Simulation summary

1. tetragonal Ba4SiGe3N8 (space group P-4): LAK hole eff. mass (directional harmonic avg.) 1.550 m_e
2. tetragonal CrRh4 (space group I4/m): MACE-MPA-0 (machine-learned potential) (remark: without LO-TO splitting) highest phonon wavenumber at q = 0 (without LO–TO splitting) 202 1/cm
3. monoclinic Si4H8N2S2 (space group C2/c): HSE06+BSE electron–hole binding energy of the lowest direct excitonic state 1.191 eV, optical gap (lowest bright exciton) 3.531 eV, refractive index at 589 nm including excitonic effects 1.977
4. cubic lithium gallium nitride (Li3GaN2) (space group Ia-3), -3% biaxial strain in the (110) plane: r2SCAN hole eff. mass (directional harmonic avg.) 0.746 m_e, total energy per atom referenced to zero strain 14.40 meV per atom, average in-plane stress (tensile positive) -8.927 GPa
5. orthorhombic Pd2CuSb (space group Immm): PBEsol formation enthalpy -0.31 eV per atom
6. monoclinic HfSn2S4Se2 (space group Cm): rev-vdW-DF2 (remark: doubtful: the gap is so narrow that the bands may be inverted) hole eff. mass (directional harmonic avg.) 0.425 m_e
7. SnSi2O6 (space group C2), on the lattice of Si2GeO6: PBEsol static εr 6.2
8. orthorhombic Rb2GeClBr3 (space group Immm): PBEsol polycrystalline P-wave velocity 2.913 km s⁻¹, polycrystalline transverse sound velocity 1.536 km s⁻¹, elastic-constant Debye temperature TD 157.9 K
9. Pd2AuSn4 (space group R-3m), at 2.5 GPa: PET-OMat-S (machine-learned potential) average volume per atom 22.0 Å3/atom
10. orthorhombic BaPbTi2O6 (space group Amm2), +2.4% uniaxial strain along [010]: r2SCAN a-axis length 7.802 Å, lattice constant b 5.798 Å, lattice constant c 5.750 Å, calculated density 6.847 g/cm3, average nearest-neighbor distance ⟨dNN⟩ 2.023 Å, distance from oxygen to the closest atom in its first coordination shell 1.852 Å
11. trigonal Ni2Cu (space group P-3m1), +1.5% biaxial strain in the (0001) plane: PBEsol lattice strain perpendicular to the (0001) planes -0.960 %
12. orthorhombic TaGeW2Si2 (space group Amm2), at 20 GPa: r2SCAN a-axis length 3.277 Å, lattice constant b 4.173 Å, lattice constant c 12.14 Å, calculated density 13.54 g/cm3, average nearest-neighbor distance ⟨dNN⟩ 2.519 Å, distance from germanium to the closest atom in its first coordination shell 2.588 Å
13. rhombohedral Hf2InN (space group R-3m), +2% uniaxial strain along [11-20]: PET-OMat-S (machine-learned potential) average volume per atom 17.1 Å3/atom
14. cubic Ba6SnO8 (space group Fm-3m), -3% biaxial strain in the (001) plane: PBEsol average in-plane stress (tensile positive) -5.553 GPa
15. triclinic Cu2InAlSSe3 (space group P1): PET-OMAD-S (machine-learned potential) softest optical mode frequency at q = 0 (negative if unstable) 56.01 1/cm
16. monoclinic CoIrPt4Al8 (space group C2/m), -1.6% biaxial strain in the (010) plane: HSE06 average volume per atom 14.5 Å3/atom
17. monoclinic W3Se3S2Te (space group Cm), +6.75% shear strain between [100] and [010]: LDA hole eff. mass (directional harmonic avg.) 0.824 m_e, total energy per atom referenced to zero strain 23.52 meV per atom, shear stress τ 5.703 GPa
18. Sr2Pt4Si3 (space group I-4m2), -3% biaxial strain in the (100) plane, other dimensions held: PBEsol density of states within about 0.2 eV of the Fermi energy 0.556 states/eV per atom, total energy per atom referenced to zero strain 32.19 meV per atom, average in-plane stress (tensile positive) -9.610 GPa
19. trigonal LaIrSbO6 (space group P312), -1.5% biaxial strain in the (0001) plane: vdW-DF2 net magnetic moment μ 0.11 μB per atom
20. K4NiPdSe4 (space group C2/m): HSE06 calculated density 3.965 g/cm3, average nearest-neighbor distance ⟨dNN⟩ 2.783 Å, a-axis length 10.42 Å, lattice constant b 7.445 Å, lattice constant c 7.354 Å, lattice parameter β (conventional cell) 110.6 degrees
21. rhombohedral Ni3PtCu (space group R3m), at 2.5 GPa: EAM (force field) average volume per atom 11.6 Å3/atom
22. monoclinic Pd3RuTe6 (space group Cm): PBEsol calculated density 8.546 g/cm3, average nearest-neighbor distance ⟨dNN⟩ 2.653 Å, a-axis length 6.968 Å, lattice constant b 4.020 Å, lattice constant c 16.62 Å, lattice parameter β (conventional cell) 98.17 degrees
23. cubic Cd3PbSe4 (space group Pm-3m), on the lattice of Cd3PbS4: PET-MAD-S 1.6 (machine-learned potential) G_VRH 33.32 GPa, Young's modulus E in the Hill approximation 89.81 GPa, elastic stiffness c11 190.3 GPa, elastic stiffness c12 52.40 GPa, elastic stiffness c44 19.51 GPa, Hill-averaged Poisson ratio 0.348
24. Sr2MgH6 (space group P-3m1), -1% uniaxial strain along [11-20]: PBEsol total energy per atom referenced to zero strain 0.395 meV per atom, uniaxial tensile stress (negative in compression) -0.953 GPa
25. Nb6WPd (space group I4/mmm): PBEsol softest optical mode frequency at q = 0 (negative if unstable) 116.8 1/cm
26. tetragonal La5Cd2Sn (space group I4/mcm), -3.6% biaxial strain in the (001) plane, other dimensions held: HSE06 density of states within about 0.4 eV of the Fermi energy 0.976 states/eV per atom, total energy per atom referenced to zero strain 26.86 meV per atom, average in-plane stress (tensile positive) -3.876 GPa
27. tetragonal TaIrNi2 (space group P4/mmm), on the lattice of TaCoNi2: SevenNet-l3i5 (machine-learned potential) elastic stiffness c44 95.25 GPa, Hill-averaged Poisson ratio 0.388, polycrystalline P-wave velocity 5.609 km s⁻¹, polycrystalline transverse sound velocity 2.397 km s⁻¹, elastic-constant Debye temperature TD 349.1 K
28. V2MoO8 (space group Cmm2), +1% biaxial strain in the (010) plane: r2SCAN effective mass of electrons 0.99 m_e
29. trigonal RbMgIrCl6 (space group P312): HSE06 optical reflectivity at a wavelength of 589 nm 8.550 %, index of refraction at 589 nm 1.827, extinction coefficient at 589 nm 0.000, index of refraction at 193 nm 2.349, extinction coefficient at 193 nm 1.017
30. orthorhombic BeAg2PbTe4 (space group Ama2): TASK calculated energy gap 0.00 eV
31. NbMo7 (space group P4/mmm), at 20 GPa: PBEsol average volume per atom 14.6 Å3/atom
32. triclinic Li2SnI4 (space group P1), P1 order with 62% unlike pairs: PBEsol hole eff. mass (directional harmonic avg.) 0.836 m_e, energy per atom referenced to the C2/m atomic arrangement -1.306 meV per atom